Computed values

ωB97M-V/SMD//B3LYP-D4 run on aqueous-phase Si–C bond cleavage by H2O in SiF3-CH2Si(OH)3 (SiC or SiCO cluster model), +3 explicit H2O, pure H2O, associative (remark: this method missed its lab check) finished: gas-phase electronic part of the Gibbs energy barrier at 25 °C = 146.0 kJ/mol, continuum solvation part of the Gibbs energy barrier at 25 °C = -38.9 kJ/mol, zero-point part of the Gibbs energy barrier at 25 °C = -0.6 kJ/mol, thermal enthalpy part of the Gibbs energy barrier at 25 °C = -2.0 kJ/mol, entropic (-TΔS) part of the Gibbs energy barrier at 25 °C = 50.2 kJ/mol
ωB97M-V//ωB97X-D3(BJ) run on gas-phase ion-pair formation e⁻ + Nb(SiMe3)Cl4 → Nb(SiMe3)Cl3⁺ + Cl⁻ + e⁻ (remark: not checked against measurements; a ground state's spin is unsure) finished: thermochemical threshold energy at 0 K = 6.89 eV
detailed balance with unit sticking on r2SCAN+rVV10//rev-vdW-DF2 run on cyclo[CH2CH2CH2CH2CH2CH2] adsorbed on Pt(111) (remark: the same calculation in rev-vdW-DF2 missed its lab check on binding energies) finished: log10 of the desorption rate constant in s⁻¹ (200 °C) = 5.4, log10 of the desorption rate constant in s⁻¹ (300 °C) = 7.2, log10 of the desorption rate constant in s⁻¹ (400 °C) = 8.3
HSE06 ΔSCF run on m-HfO2(001) on a-SiO2, Hf atom (bonded to 6 O at 2.02 to 2.64 Å and 1 Si at 2.69 Å; 1.9 Å from the defect's centre; 1.1 Å into the monoclinic HfO2 from the interface) at an O vacancy (charge -1; spin moment 1 μB; 0.6 Å into the amorphous SiO2 from the interface) in a stack (remark: atoms' shifts narrowly missed their lab check; one small model of the interface; the mean of any spin-split line; the frozen core made Hf's shifts 21% too large in test molecules) finished: core-level Hf 4f binding-energy shift (relative to the same atom without the defect) = -2.07 eV
harmonic transition-state theory on rev-vdW-DF2 run on (CH3)3CNH2* → CH3C(CH2)(CH3)NH2* + H* on Cp-precovered Ru(0001) (1.9 Cp/nm²), A = 1.59 nm² (remark: this method missed its lab check on clean surfaces' barriers; may be too fast, as any rise to the separated fragments isn't counted) finished: log10 of the forward rate constant in s⁻¹ (200 °C) = 6.6, log10 of the forward rate constant in s⁻¹ (300 °C) = 7.6, log10 of the forward rate constant in s⁻¹ (400 °C) = 8.3
r2SCAN molecular dynamics run on OH/H co-terminated Ge(100)-(2×1), one of each per dimer, OH aligned on one side of the row, recoil ejection of H from the surface, 1.28 nm² slab at 0 K, outermost H with 1 bond to substrate O, launched at 5.664 eV along the outward normal, single run finished: kinetic energy of the H along the normal (at 1.72 fs) = 3.99 eV, kinetic energy of the H along the normal (at 3.96 fs) = 1.49 eV, kinetic energy of the H along the normal (at 8.47 fs) = 0.38 eV, kinetic energy of the H along the normal (at 14.99 fs) = 0.22 eV, kinetic energy of the H along the normal (at 22.67 fs) = 0.20 eV
ωB97M-V//ωB97X-D3(BJ) run on gas-phase dissociative ionization e⁻ + Sc(SMe)3 → Sc(SMe)2 + SMe⁺ (rearranged) + 2 e⁻ (remark: not checked against measurements) finished: thermochemical threshold energy at 0 K = 11.57 eV
HSE06 at r2SCAN's lattice run on zinc-blende GaP [F-43m], interstitial P, charge 0, Cs symmetry finished: bond length P-P (at the defect, 64-site cell, one k-point) = 2.110 Å
r2SCAN+rVV10 run on Pca2₁ ZrO2 with 12.5% Ti on the cation sites, uniform switching with polar-spacer interchange, (001) film, ε_biax = 0%, one quasirandom Zr28Ti4O64 cell (remark: this method missed its lab check; real films switch at far lower fields) finished: intrinsic coercive field from the path's steepest slope (forward) = 7.5 MV/cm, intrinsic coercive field from the path's steepest slope (backward) = 6.6 MV/cm
optB88-vdW on rev-vdW-DF2 geometries run on uncoated rutile-phase GeO2(110), ordered monolayer of the sulfonic acid C12H26O3S (R-SO3H → RSO3* + H*, R = dodecyl, H* on a surface anion) (remark: not checked against measurements; sensitive to the slab's thickness; a small difference, which magnifies errors; at one density or more, not every molecule is bonded to the surface) finished: reaction energy per added molecule (on going from 3.74 to 4.20 per nm², negative if favourable) = -1.1 eV
r2SCAN+rVV10 run on W(NtBu)2(NMe2)2 adsorbed on a free monolayer of MoS2, with one top S in 16 missing, molecular adsorption, coverage 0.72 nm⁻² (remark: the gap nearly closes, so it's sensitive to the cell and method) finished: net Bader charge on the adsorbate = 0.04 e, vacuum level shift on adsorption = -0.36 eV
HSE06 at r2SCAN's lattice run on gallium nitride, (Fe_Ga + Be_i) complex, charge +1, Cs symmetry, local vibrational mode: the 2nd highest of 7 (remark: may lie within the host's longitudinal optical band) finished: harmonic wavenumber = 788 cm-1
r2SCAN molecular dynamics run on AlN(10-10), with one F on each top Al and one H on each top N, recoil ejection of Al from the surface, kick along the outward normal to the Al atom, which has 4 Al-N bonds to the surface and lies 2.45 Å below the highest atom, 0.93 nm² cell at 0 K, one trajectory after a recoil of 23.61 eV finished: rise of the Al (at 35.61 fs) = 3.54 Å, rise of the Al (at 43.07 fs) = 4.05 Å, rise of the Al (at 50.5 fs) = 4.51 Å, rise of the Al (at 59.88 fs) = 5.05 Å, rise of the Al (at 68.67 fs) = 5.51 Å, rise of the Al (at 79.17 fs) = 6.02 Å
r2SCAN + Landauer transport run on Ni at the Σ17 (530)[001] symmetric tilt grain boundary in bcc Mo, substituting for Mo, 3.46 solute atoms per nm² (remark: this method missed its lab check on pure metals' clean boundaries; may not be converged) finished: specific resistance added to the clean boundary's = -0.079 fΩ m², specific resistance = 0.781 fΩ m², mean electron reflection probability = 48.4 %, Landauer conductance per area = 0.6191 ×10¹⁵ S/m²
LC-ωPBE-D3(BJ)/SMD//B3LYP-D4 run on the aqueous reaction Si(OH)2(CH3)(OSiH3) + S(O)2(OH)(OOH) → Si(OH)2(OCH3)(OSiH3) + H2SO4, undissociated molecules at 1 mol/L in pure water, no explicit solvent (remark: checked against only a few measurements) finished: Gibbs energy of reaction at 25 °C = -351.8 kJ/mol
DFT (r2SCAN) run on •In≡P2O dangling bond with an added F, near the Al2O3/InP(001) interface with In termination, site in InP, distance to interface 2 = 0.3 Å, lower (001) face terminated by cations, next to Al2O3 (remark: one site in one model; shallow levels aren't counted; a lower structure may be missing; the passivant also bonds to other atoms) finished: stable charge across the gap of InP = 0.00 e
transition-state theory on RPBE//r2SCAN+rVV10 run on hydroxylated rutile SnO2(110) with 4.7 terminal OH and 4.7 bridging OH per nm², reaction O-GaEt2* + H2O → O-GaEt(OH)* + C2H6 (co-reactant's ligand exchange; following O-H* + GaEt3 → O-GaEt2* + C2H6; the grafted Ga is bonded to one O and one OH of the surface), surface supercell of 1.29 nm² (remark: r2SCAN+rVV10 missed its lab check on barriers; sensitive to the slab's thickness) finished: log10 of the rate constant of crossing the barrier in s⁻¹ (from the adsorbed state, 300 °C) = 1.3, log10 of the rate constant of crossing the barrier in s⁻¹ (from the adsorbed state, 400 °C) = 2.9
PBEsol on r2SCAN geometries run on dinickel silicide [No. 62], Cr diffusion by exchange with a vacancy, at a Ni lattice site with a paired Ni vacancy, cell axes ordered b < a < c, rich limits bounded by the pure elements or by spontaneously forming vacancies, no competing compounds included (remark: the same calculation in r2SCAN missed its lab check; diffusion in real samples may be far faster) finished: activation energy of diffusion with equilibrium vacancies (Ni-rich) = 2.59 eV, activation energy of diffusion with equilibrium vacancies (Si-rich) = 1.65 eV
HSE06 on r2SCAN geometries run on I-doped cubic ZnS (F-43m) with 6.25% of the S sites substituted (1.6×10²¹ cm⁻³), periodically repeated neutral dopants, lattice constants fixed at the undoped r2SCAN values, no SOC (remark: not checked against measurements) finished: shift on doping of the lowest level into which the conduction band edge splits = -0.288 eV, spectral weight of the lowest level into which the conduction band edge splits = 67 %, shift on doping of the second-lowest level into which the conduction band edge splits = 0.540 eV, spectral weight of the second-lowest level into which the conduction band edge splits = 32 %
HISS run on interstitial H near the a-HfO2/a-Al2O3 interface, 5.8 Å inside a-HfO2 from interface 1, coordinated by 1 O (q = +1) or 3 Hf (q = -1) (remark: one site in one model; a metastable level in HSE06; the H stays a proton, with its electrons on the stack's own atoms; its depth differs with its charge; the same calculation in HSE06 missed its lab check) finished: transition level above valence band of amorphous HfO2 (0/-1) = 4.09 eV
ωB97M-V//ωB97X-D3(BJ) run on the gas-phase ligand exchange GeH4 + Al(N(CH3)2)3 → GeH3N(CH3)2 + AlH(N(CH3)2)2 (remark: not checked against measurements) finished: reaction enthalpy at 298 K = 78.0 kJ/mol, Gibbs energy of reaction at 100 °C and 1 bar = 61.2 kJ/mol, Gibbs energy of reaction at 200 °C and 1 bar = 56.2 kJ/mol, Gibbs energy of reaction at 300 °C and 1 bar = 51.1 kJ/mol, Gibbs energy of reaction at 400 °C and 1 bar = 45.9 kJ/mol
optB86b-vdW on r2SCAN geometries run on TiC [Fm-3m], Na migration by the vacancy mechanism, on Ti's site, paired with a vacancy of Ti (remark: not checked against measurements; a lower path may be missing; activation energies built on it missed their lab check) finished: migration barrier (in all three dimensions) = 4.71 eV, top of the highest hop in which the guest moves (above the lowest guest-vacancy pair) = 4.71 eV
r2SCAN+rVV10 on rev-vdW-DF2 geometries run on clean Cu(100), ordered monolayer of the alcohol C8H18O (R-OH → RO* + ½ H2, R = octyl) (remark: not checked against measurements; a small difference, which magnifies errors) finished: reaction energy per added molecule (on going from 3.94 to 4.51 per nm², negative if favourable) = -1.4 eV, reaction energy per added molecule (on going from 4.51 to 5.26 per nm², negative if favourable) = -1.4 eV
ωB97M(2) with measured sublimation enthalpies and rev-vdW-DF2's formation energy of the solid run on reaction TiI4(g) + 4 SiH2Cl2(g) → TiSi2(s) + SiCl2(g) + SiI2(g) + 6 HCl(g) + 2 HI(g) (remark: the same calculation in ωB97M-V missed its lab check) finished: reaction enthalpy at 298 K = 8.48 eV
rev-vdW-DF2 run on reaction Ni(CH2CHCH2)(Cp)* → Ni(CH2CHCH2)* + (Cp)* on Al/Ni-terminated NiAl(110) precovered with 3.0 (Cp) per nm², A = 1.64 nm² (remark: this method missed its lab check on clean surfaces' barriers; the barrier may be too high, as the path starts above the reactants' lowest state; DFT didn't follow the whole path; the clean surface's cell may differ in width; the clean surface's value is doubtful) finished: energy of the transition state less that on the clean surface, both relative to the gas = 0.94 eV
r2SCAN+rVV10 run on one Cs atom on free-standing pristine monolayer InSe, where it lands (remark: this method missed its lab check) finished: distance from the sheet's mid-plane = 5.34 Å
r2SCAN+rVV10 run on short-circuited stack of SrO-terminated SrRuO3(001) bottom electrode, tetragonal P4mm BaTiO3 (001) film and Au(001) top electrode, TiO2-ended film 17 cation planes thick, cubic perovskite SrRuO3 and fcc Au in-plane matched to the film, abrupt single-domain, down-polarized state reached by spontaneous switching from up (remark: the same calculation in HSE06 missed its lab check; sensitive to the k-mesh; a band edge is near the Fermi level in r2SCAN+rVV10, so carriers may spill into the film) finished: electron barrier (interface that the polarization points away from) = 0.17 eV, electron barrier (interface that the polarization points toward) = 0.16 eV, hole barrier (interface that the polarization points away from) = 2.05 eV, hole barrier (interface that the polarization points toward) = 2.07 eV
ωB97M-V/C-PCM//B3LYP-D4 run on aqueous Si-C bond scission in Si(OH)F2-CH3 (low-k OSG cluster model) by 2 HF, second alternative pathway (not the lowest found), associative, +3 explicit H2O, 1 M etchant preassociated (remark: this method missed its lab check) finished: Gibbs energy barrier at 25 °C (largest rise from the reactants or any minimum reached first) = 159.6 kJ/mol
DFT (r2SCAN) run on Si2N2O [Cmc21], Cr on Si's site, net spin 2 μB at charge 0 and 3 μB at charge -1 (remark: such values missed their lab check) finished: relaxation energy (charge 0, from the geometry of charge -1) = 1.06 eV, Huang Rhys factor (charge 0, from the geometry of charge -1) = 21, effective phonon energy (charge 0, along the 0/-1 configuration coordinate) = 42 meV, relaxation energy (charge -1, from the geometry of charge 0) = 1.07 eV, Huang Rhys factor (charge -1, from the geometry of charge 0) = 21, effective phonon energy (charge -1, along the 0/-1 configuration coordinate) = 43 meV
optB88-vdW//rev-vdW-DF2 run on MoO2Br2/Si-terminated Mo3Si(110) with an Mo precoverage of 17.7 nm⁻², A = 1.35 nm² (remark: the same calculation in rev-vdW-DF2 missed its lab check on clean surfaces; it may split as it lands) finished: adsorption energy (negative if bound) = -7.48 eV
rev-vdW-DF2 run on hydroxylated α-cristobalite SiO2(101) (single silanols, 4.9 OH/nm²), band of the bend of OH bonded to Si and Zn (one mode per cell) at the reacting site before the step Zn-O-H* + HfCl4 → Zn-O-HfCl3* + HCl (earlier: ZnMe2 binds at O-H and loses Me as CH4, then H2O replaces the grafted group's Me with OH, releasing CH4), simulation cell of 1.6 nm² (remark: such values missed their lab check in r2SCAN+rVV10) finished: harmonic wavenumber = 994 cm-1
ωB97M-V/SMD//B3LYP-D4 run on third intermediate in the aqueous cleavage of the Si-N bond of Si(SiH3)2(NH2)-NHSiH3 (a cluster model of silicon-rich nitride) by water (helped by H3PO4), 3 further explicit waters, etchant at 1 mol/L, associative path; at this point: adduct finished: Si-N Wiberg bond order (bond to the leaving group) = 0.43, intrinsic atomic orbital charge on the central Si = 1.03 e, intrinsic atomic orbital charge on the leaving N = -0.92 e